We ran HSE06@PBE on SnSi2O6 [C2] (ε_[001] = -1%, uniaxial) and found that its theoretical smallest direct gap is 5.443 eV.